Calculated properties

r2SCAN predicts that Sc4Fe2NiBe (R-3m) has an atomic volume of 16.5 Å^3/atom.

r2SCAN predicts that GaGeO3 (P-31m) (no spin) has a D_calc of 5.08 g/cm^3 and a cohesive energy (E_coh) of 4.87 eV atom⁻¹.

r2SCAN+rVV10 gives Bi4Te5 (P-3m1) a ΔEf of -0.15 eV atom⁻¹.

r2SCAN+rVV10 gives IrV2O7 (C2/c) a theoretical band gap of 0.00 eV.

r2SCAN+DMFT at 600 K with a fixed double counting predicts that Cu12GeV4S16 (R3m) (double counting: fixed, bands: r2scan, kelvin: 600) has a magnetic-ion contribution to the states at the poorer edge of the DMFT gap (0 if there is no gap or a wide band sets it) of 0.00 %.

r2SCAN+U+rVV10 gives VSbO4Se (P21) a D_calc of 5.35 g/cm^3 and a ΔE vs. competing phases of 55 meV/atom.

revTPSS gives ScPdAuGa (F-43m) a magnetic moment per atom of 0.00 μB per atom.

r2SCAN predicts that BaBiCuF7 (P-1) has a ΔEf of -2.83 eV atom⁻¹.

PBEsol gives VPd5Se (P4/mmm) a maximum on-site magnetic moment of 1.40 μB, a saturation magnetisation μ_0M_s of 0.18 T, an unsigned degree of spin polarisation at EF of 48 % and an energy of the lowest non-ferromagnetic order relative to the ferromagnetic state of 6 meV per magnetic atom.

r2SCAN+rVV10 gives the SrCaAu2As2 (10-12) surface (P-3m1) a γ_surf of 0.88 J m-2.

r2SCAN predicts that Sr2Mg3S5 (C2/m) has a magnetic moment per atom of 0.00 μB per atom.

r2SCAN gives La2FeNiSi2 (Pccm) a ΔEf of -0.62 eV atom⁻¹.